Simulation summary

LaYPb6 (space group Fm-3m, #225) by r2SCAN -> E_f -0.46 eV atom⁻¹